First-principles data

When W2MoSe4Te2 (space group P-6m2, #187) is calculated with r2SCAN+rVV10, the formation energy is -0.47 eV/atom. We ran r2SCAN on AuAlSTe (space group I2_12_12_1, #24) and found that its calculated band gap is 0.70 eV. When Bi2MnAlO6 (space group P4/mmm, #123) is calculated with r2SCAN, the reflectance at 589 nm is 21.31 %, the refractive index at 589 nm is 2.714, the extinction coefficient at 589 nm is 0.039, the refractive index at 193 nm is 2.031 and the extinction coefficient at 193 nm is 2.066. When Mn4Fe2PtNi3 (space group P4mm, #99) is calculated with PBEsol, the net magnetic moment is 1.36 μB/atom.